Calculated properties

According to HSE, fluorine replacing oxygen (site 2 of 3) in Ca3MgO4 (#47) (1 in 16) (remark: doubtful) has a total spin moment ms of the cell of 0.000 Bohr magnetons and a largest local spin magnetic moment μ_spin of 0.000 Bohr magnetons. At the HSE level, Co5NiGa6(0 1 0) surface (#65) (6.0 Å film) (remark: doubtful: it includes the strain energy of another functional's geometry) shows a specific surface energy of 1.03 J m-2. According to GGA-PBEsol, SrRh2Sn2(1 0 0) surface (#139) (8.8 Å film) has a specific surface energy of 1.18 J m-2. At the GGA-PBEsol level, a neutral titanium antisite on the zirconium site (site 2 of 2) in ordered Zr0.5Ti0.5N (#164) (48-atom cell) shows a density of electronic states g(E) within roughly 0.4 eV on either side of the Fermi level of 0.376 states/eV per atom. According to HSE, La2Cu3Al(10-10) surface (#194) (4.8 Å film) has an E_vac − EF of 2.35 eV. At the GGA-PBEsol level, ordered In0.5Al0.5N (#156) (under -0.75% of biaxial strain in the (0001) plane (on the ordered crystal's own axes)) shows a lattice parameter along the a axis of 3.287 angstrom and a unit-cell parameter c of 10.91 angstrom. According to HSE, indium replacing gallium (site 3 of 4) in Ga4Al3P2As5 (#160) (1 in 12) (remark: doubtful: it includes the strain energy of another functional's geometry) has an energy of substitution of 0.44 eV. According to HSE, a neutral indium vacancy (site 2 of 4) in In2Al2N3Sb (#6) (32-atom cell) (remark: doubtful) has a density of electronic states g(E) within roughly 0.4 eV on either side of the Fermi level of 0.103 states/eV per atom. According to BEEF-vdW, La3IrPd2Sn3(10-10) surface (#189) (6.5 Å film) has an E_vac − EF of 2.93 eV. According to AM05, LuCuIn(10-10) surface (#189) (18.9 Å film) has a density of electronic states g(E) within roughly 0.2 eV on either side of the Fermi level of 0.550 states/eV per atom. At the r²SCAN level, gallium replacing germanium in L12 Ni3Ge (#221) (1 in 8) shows an energy of substitution of -0.12 eV. According to DFT-LDA, SrCu2In5(0 0 1) surface (#12) (12.1 Å film) has a specific surface energy of 0.91 J m-2. According to SCAN+rVV10, Au2InBSe4 (#82) has a density of electronic states g(E) within roughly 0.4 eV on either side of the Fermi level of 0.164 states/eV per atom. At the r²SCAN level, MgSn5(10-10) surface (#189) (4.9 Å film) shows a calculated bandgap energy of 0.00 eV. At the SG4 level, Y3Sc7(1 0 0) surface (#12) (8.3 Å film) shows a density of electronic states g(E) within roughly 0.2 eV on either side of the Fermi level of 2.182 states/eV per atom. According to DFT-LDA, a neutral Al vacancy (next to 4 As) in Ga3Al2PAs4 (P1) (30-atom cell) has a calculated largest energy gap near the Fermi level of 0.630 eV and a calculated electronic gap between occupied and empty levels of 0.000 eV.